Calculated properties

According to DFT (LDA), ML SnS (SnS structure) (at -2% strain along the zigzag axis with the other axis held, relaxed from a polar start) (remark: not checked against measurements) has a 2D stress along the armchair axis (positive if tensile) of -0.19 N/m and a 2D stress along the zigzag axis (positive if tensile) of -0.67 N/m.
According to DFT (LDA), 2D SnTe (monolayer, SnS prototype) (at +4% strain along the armchair axis with the other axis held, relaxed from a polar start) (remark: not checked against measurements) has a 2D stress along the armchair axis (positive if tensile) of 1.33 N/m and a 2D stress along the zigzag axis (positive if tensile) of 0.84 N/m.
At the DFT-PBEsol level, 2D GeSe (monolayer, SnS prototype) (at +4% strain along the zigzag axis with the other axis held, relaxed from a polar start) (remark: not checked against measurements; another form is lower than the polar one) shows a 2D stress along the armchair axis (positive if tensile) of 0.78 N/m and a 2D stress along the zigzag axis (positive if tensile) of 2.03 N/m.
According to r²SCAN+rVV10, 2D GeS (monolayer, SnS prototype) (at +2% strain along the zigzag axis with the other axis held, relaxed from a polar start) (remark: not checked against measurements) has a 2D stress along the armchair axis (positive if tensile) of 0.36 N/m and a 2D stress along the zigzag axis (positive if tensile) of 1.00 N/m.